Simulation summary

When a S_Te⁰ center (site 1 of 3) in WMoSTe3 [P3m1] (under +2.4% of biaxial strain in the (0001) plane (on the ordered crystal's own axes), 24-atom cell, from the pure elements) is calculated with DFT (PBEsol) (remark: doubtful: it includes the strain energy of another functional's geometry), the defect formation energy is -1.3 eV.